At the PBEsol on HSE06 geometries level, an oxygen divacancy (V_O–V_O) in polar orthorhombic HfO2 (Pca21) (charge +1, spin 1/2, on the O site with 3 Hf at a mean 2.10 Å and the O site with 4 Hf at a mean 2.18 Å, about C1 symmetry, nucleus: Hf with 6 O at 2.04 to 2.22 Å, 6.5 Å from the atom with the most spin) (remark: the electron may be partly the host's own) shows a Voronoi spin population of the atom of 0.083 electrons.
At the HSE level, Ge on Si's site next to interstitial Co in diamond cubic Si (Fd-3m) (charge +1, spin 1, about C2v symmetry, nucleus: Si with 4 Si at 2.36 to 2.39 Å and 1 Co at 2.73 Å, 2.73 Å from the atom with the most spin) shows a Voronoi spin population of the atom of -0.009 electrons, a spin-up minus spin-down s occupation in the atom's PAW sphere of 0.001 electrons, a p contribution to the site's PAW-sphere spin magnetisation of -0.006 electrons and a d-orbital spin population in the atom's PAW sphere of 0.002 electrons.
According to r2SCAN on HSE06 geometries, Au incorporated on the Si sublattice in β-Si3N4 (P63/m) (charge -2, spin 1/2, about C1 symmetry, nucleus: Au with 4 N at 2.04 to 2.16 Å, part of the defect and with the most spin) has a Voronoi spin population of the atom of 0.454 electrons.
At the PBEsol on HSE06 geometries level, a vacancy of Si in 4H-SiC (P63mc) (4H polytype, charge -1, spin 3/2, on the hexagonal site of Si, about C3v symmetry, nucleus: Si with 4 C at 1.84 to 1.90 Å, 1.84 Å from the atom with the most spin, mean of 3 alike) shows a Voronoi spin population of the atom of 0.013 electrons.
At the HSE level, the vacancy-H pair (V_Si–H_i) in alpha-quartz SiO2 (charge +1, spin 1, about C1 symmetry, nucleus: Si with 4 O at 1.61 to 1.62 Å, 3.29 Å from the atom with the most spin) shows a Voronoi spin population of the atom of 0.000 electrons.
At the r2SCAN on HSE06 geometries level, an In vacancy in ZB InP (charge 0, spin 1/2, about Cs symmetry, nucleus: In with 3 P at 2.59 to 2.60 Å, with the most spin) (remark: a lower, rearranged state exists; the state is in doubt) shows a Voronoi spin population of the atom of 0.357 electrons.
At the PBEsol on HSE06 geometries level, the P-vacancy pair (P_Si–V_Si) in zinc-blende SiGe (F-43m) (an ordered alloy, charge 0, spin 1/2, about C1 symmetry, nucleus: Si with 4 Ge at 2.40 to 2.49 Å, 5.81 Å from the atom with the most spin) (remark: the ground state is unsure) shows a Voronoi spin population of the atom of 0.034 electrons.
According to HSE, the N-vacancy pair (N_O–V_O) in monoclinic ZrO2 (P21/c) (charge 0, spin 1/2, on the O site with 4 Zr at a mean 2.21 Å and the O site with 3 Zr at a mean 2.09 Å, about C1 symmetry, nucleus: Zr with 6 O at 2.08 to 2.28 Å and 1 N at 2.21 Å, 6.23 Å from the atom with the most spin) has a Voronoi spin population of the atom of 0.008 electrons, a spin-up minus spin-down s occupation in the atom's PAW sphere of 0.002 electrons and a d-orbital spin population in the atom's PAW sphere of 0.005 electrons.
According to HSE, the N-vacancy pair (N_As–V_Ga) in zinc-blende GaAs (F-43m) (charge -2, spin 1/2, about C1 symmetry, nucleus: Ga with 4 As at 2.44 to 2.47 Å, 2.44 Å from the atom with the most spin) has a Voronoi spin population of the atom of 0.009 electrons, a spin-up minus spin-down s occupation in the atom's PAW sphere of -0.002 electrons, a p contribution to the site's PAW-sphere spin magnetisation of 0.001 electrons and a d-orbital spin population in the atom's PAW sphere of 0.005 electrons.
At the HSE level, N on O's site in rutile SnO2 (P42/mnm) (charge +1, spin 1, about Cs symmetry, nucleus: Sn with 6 O at 2.06 to 2.08 Å, 3.6 Å from the atom with the most spin) (remark: this charge is never the stable one) shows a Voronoi spin population of the atom of -0.002 electrons, a spin-up minus spin-down s occupation in the atom's PAW sphere of -0.001 electrons and a p contribution to the site's PAW-sphere spin magnetisation of -0.001 electrons.
According to PBEsol on HSE06 geometries, C on N's site in Si2N2O (Cmc21) (charge 0, spin 1/2, about C1 symmetry, nucleus: Si with 1 O at 1.62 Å, 2 N at 1.72 to 1.73 Å and 1 C at 1.81 Å, 1.81 Å from the atom with the most spin) has a Voronoi spin population of the atom of 0.015 electrons.
At the r2SCAN on HSE06 geometries level, a vacancy of P in zinc-blende GaP (F-43m) (charge 0, spin 1/2, about Cs symmetry, nucleus: Ga with 4 P at 2.36 to 2.37 Å, 3.92 Å from the atom with the most spin, mean of 2 alike) (remark: this charge is never the stable one) shows a Voronoi spin population of the atom of 0.013 electrons.
At the PBEsol on HSE06 geometries level, Al on N's site in wurtzite AlN (P63mc) (charge +1, spin 3/2, about C3v symmetry, nucleus: Al with 4 N at 1.85 to 1.95 Å and 1 Al at 2.61 Å, 4.58 Å from the atom with the most spin, mean of 3 alike) shows a Voronoi spin population of the atom of 0.012 electrons.